Relaxed structures from a DFT study of the aqueous equilibrium [Cu(H2O)6]²⁺ + C4H5NO4²⁻ ⇌ [Cu(C4H5NO4)(H2O)2] + 4 H2O; ligand, in any protonation state: L-aspartate

They can include metastable forms and fragments. Learned potentials proposed many of the starting structures.

A dissolved species (4 C, 1 Cu, 13 H, 1 N and 8 O atoms, doublet), relaxed in B3LYP-D4 in a continuum of water:
27
pbc="F F F"
Cu 0.172 -0.769 -0.636
N 0.853 0.106 1.034
C 0.02 1.192 1.588
C -0.337 2.215 0.507
C -1.354 1.733 -0.52
O -1.307 0.501 -0.897
O -2.194 2.529 -0.975
C -1.213 0.634 2.338
O -1.205 -0.593 2.651
O -2.115 1.454 2.624
H 1.785 0.468 0.814
H 0.979 -0.621 1.744
H 0.607 1.719 2.361
H -0.718 3.132 0.972
H 0.581 2.495 -0.038
O -1.024 -2.386 0.647
O -0.504 -1.701 -2.347
O 1.689 -2.191 -0.618
O 1.758 0.517 -1.948
H -1.151 -1.801 1.437
H -1.913 -2.519 0.285
H -0.967 -1.081 -2.935
H 0.205 -2.093 -2.883
H 1.565 -2.836 0.098
H 2.577 -1.82 -0.483
H 1.727 0.267 -2.884
H 1.484 1.448 -1.937

A dissolved species (4 C, 1 Cu, 11 H, 1 N and 7 O atoms, doublet), relaxed in B3LYP-D4 in a continuum of water:
24
pbc="F F F"
Cu 1.118 0.249 -0.014
N -0.144 -1.27 0.277
C -1.547 -0.908 0.566
C -1.624 0.065 1.744
C -1.119 1.472 1.453
O -0.089 1.611 0.687
O -1.687 2.45 1.964
C -2.281 -0.407 -0.701
O -3.399 0.127 -0.524
O -1.732 -0.613 -1.823
H -0.109 -1.86 -0.56
H 0.229 -1.832 1.048
H -2.085 -1.826 0.861
H -2.657 0.133 2.105
H -1.02 -0.336 2.576
O 2.557 1.702 0.046
O 0.668 0.509 -2.233
O 2.655 -1.098 -0.303
H 3.139 1.742 -0.733
H 2.147 2.581 0.114
H -0.217 0.06 -2.222
H 1.234 -0.048 -2.788
H 3.49 -0.697 -0.599
H 2.473 -1.808 -0.942

A dissolved species (4 C, 1 Cu, 9 H, 1 N and 6 O atoms, doublet), relaxed in B3LYP-D4 in a continuum of water:
21
pbc="F F F"
Cu -0.467 1.151 0.299
N 0.039 -0.915 0.903
C 1.107 -1.166 -0.076
C 0.514 -1.491 -1.455
C -0.36 -0.455 -2.164
O -0.78 0.595 -1.548
O -0.668 -0.68 -3.348
C 2.042 0.058 -0.171
O 1.514 1.21 0.039
O 3.234 -0.111 -0.473
H 0.406 -0.958 1.856
H -0.688 -1.63 0.832
H 1.738 -2.021 0.215
H -0.106 -2.399 -1.36
H 1.328 -1.754 -2.146
O -0.236 2.229 2.004
O -2.459 1.621 0.405
H -2.871 1.508 1.278
H -0.913 2.073 2.684
H 0.616 2.048 2.434
H -2.99 1.086 -0.209

A dissolved species (4 C, 1 Cu, 13 H, 1 N and 8 O atoms, doublet), relaxed in B3LYP-D4 in a continuum of water:
27
pbc="F F F"
Cu 0.213 -0.753 -0.587
N 0.856 0.138 1.087
C -0.003 1.206 1.635
C -0.376 2.22 0.551
C -1.373 1.714 -0.485
O -1.289 0.485 -0.866
O -2.23 2.488 -0.944
C -1.229 0.622 2.378
O -2.148 1.424 2.662
O -1.199 -0.605 2.689
H 1.783 0.518 0.875
H 0.989 -0.59 1.794
H 0.566 1.747 2.411
H -0.783 3.127 1.012
H 0.539 2.52 0.013
O -0.995 -2.38 0.67
O -0.41 -1.696 -2.313
O 1.788 -2.11 -0.456
O 1.801 0.525 -1.91
H -1.128 -1.804 1.465
H -1.881 -2.502 0.296
H -0.948 -1.098 -2.858
H 0.314 -1.993 -2.888
H 2.381 -2.07 -1.224
H 1.48 -3.031 -0.413
H 1.604 0.428 -2.855
H 1.679 1.471 -1.735

A dissolved species (4 C, 1 Cu, 13 H, 1 N and 8 O atoms, doublet), relaxed in B3LYP-D4 in a continuum of water:
27
pbc="F F F"
Cu 0.215 -0.758 -0.584
N 0.852 0.145 1.086
C -0.012 1.214 1.626
C -0.381 2.224 0.539
C -1.367 1.713 -0.505
O -1.281 0.483 -0.88
O -2.218 2.487 -0.977
C -1.239 0.63 2.365
O -2.164 1.429 2.639
O -1.206 -0.595 2.685
H 1.779 0.527 0.876
H 0.985 -0.579 1.797
H 0.553 1.757 2.404
H -0.796 3.13 0.996
H 0.538 2.529 0.008
O -0.996 -2.378 0.676
O -0.406 -1.715 -2.302
O 1.788 -2.115 -0.432
O 1.789 0.508 -1.939
H -1.132 -1.8 1.469
H -1.881 -2.502 0.3
H -0.87 -1.102 -2.896
H 0.315 -2.096 -2.831
H 2.396 -2.066 -1.187
H 1.477 -3.035 -0.408
H 1.487 0.525 -2.86
H 1.774 1.439 -1.665

A dissolved species with 12 outer waters (4 C, 1 Cu, 37 H, 1 N and 20 O atoms, doublet), relaxed in B3LYP-D4 in a continuum of water:
63
pbc="F F F"
Cu 1.065 -0.27 -0.522
N 1.912 0.621 1.061
C 1.081 1.578 1.813
C 0.458 2.614 0.878
C -0.645 2.066 -0.008
O -0.572 0.838 -0.383
O -1.588 2.8 -0.363
C 0.056 0.833 2.69
O -0.969 1.468 3.053
O 0.331 -0.353 3.022
H 2.745 1.103 0.696
H 2.237 -0.118 1.689
H 1.723 2.119 2.53
H 0.066 3.464 1.447
H 1.244 3.015 0.216
O -0.09 -2.174 0.974
O 0.235 -1.145 -2.131
O 2.728 -1.468 -0.615
O 2.233 1.09 -2.218
H 0.126 -1.632 1.762
H -1.015 -1.924 0.745
H -0.749 -1.111 -2.274
H 0.564 -2.026 -2.427
H 3.063 -1.467 -1.545
H 2.472 -2.405 -0.432
H 2.583 0.362 -2.768
H 1.524 1.52 -2.758
O -1.292 -2.03 4.444
H -1.482 -2.754 3.828
H -0.697 -1.42 3.937
O 1.408 -3.487 -2.885
H 1.479 -3.849 -1.971
H 0.929 -4.147 -3.408
O -2.315 1.81 -2.795
H -2.185 2.182 -1.883
H -3.013 2.343 -3.205
O 0.266 2.285 -3.696
H -0.665 2.095 -3.429
H 0.321 2.012 -4.624
O -3.06 0.127 4.173
H -2.312 0.657 3.797
H -2.621 -0.727 4.381
O 1.586 -3.902 -0.182
H 1.907 -4.606 0.401
H 0.89 -3.403 0.32
O -2.422 -0.962 -2.561
H -2.475 0.013 -2.691
H -2.672 -1.091 -1.619
O -4.5 -0.483 1.958
H -5.014 0.3 1.71
H -4.018 -0.225 2.791
O -2.492 -1.063 0.199
H -1.95 -0.252 0.083
H -3.223 -0.825 0.822
O 3.971 2.217 -0.446
H 4.848 1.836 -0.602
H 3.408 1.869 -1.179
O 3.229 -1.407 -3.293
H 2.663 -2.203 -3.392
H 4.09 -1.642 -3.669
O -1.779 4.081 3.261
H -2.181 4.093 4.142
H -1.444 3.16 3.154

A dissolved species with 12 outer waters (4 C, 1 Cu, 33 H, 1 N and 18 O atoms, doublet), relaxed in B3LYP-D4 in a continuum of water:
57
pbc="F F F"
Cu -0.083 -0.034 1.216
N 0.053 -1.921 0.577
C 1.19 -1.921 -0.365
C 0.726 -1.583 -1.786
C 0.004 -0.251 -1.956
O 0.006 0.579 -1.001
O -0.563 -0.03 -3.063
C 2.25 -0.939 0.157
O 1.913 -0.194 1.145
O 3.372 -0.888 -0.38
H 0.244 -2.495 1.414
H -0.796 -2.286 0.14
H 1.667 -2.913 -0.399
H 0.065 -2.385 -2.149
H 1.595 -1.575 -2.462
O 0.075 1.758 2.058
O -2.067 -0.076 1.524
H -2.406 0.853 1.618
H -0.774 2.255 1.98
H 0.784 2.306 1.602
H -2.552 -0.482 0.741
O 1.879 3.203 0.755
H 2.669 2.684 0.473
H 1.346 3.325 -0.064
O 2.392 -1.158 3.733
H 2.16 -0.457 4.361
H 2.312 -0.739 2.85
O -2.497 2.564 1.64
H -3.115 3.067 2.19
H -2.623 2.871 0.697
O -3.243 -1.111 -0.589
H -3.257 -0.395 -1.272
H -4.17 -1.363 -0.458
O -3.022 0.926 -2.407
H -2.127 0.677 -2.755
H -3.612 0.933 -3.175
O 0.096 3.222 -1.367
H 0.04 2.227 -1.333
H 0.398 3.437 -2.262
O -0.999 -1.959 -4.948
H -1.918 -2.231 -4.808
H -0.829 -1.285 -4.243
O 4.143 1.806 -0.117
H 3.962 0.839 -0.168
H 4.87 1.889 0.518
O 0.356 -3.059 3.322
H 1.053 -2.402 3.542
H -0.492 -2.606 3.53
O -2.65 3.27 -0.935
H -2.867 2.464 -1.458
H -1.692 3.407 -1.12
O 4.176 -2.681 -2.335
H 5.074 -2.935 -2.075
H 3.881 -2.056 -1.633
O -2.103 -1.779 3.745
H -2.163 -1.135 3.005
H -2.132 -1.238 4.549
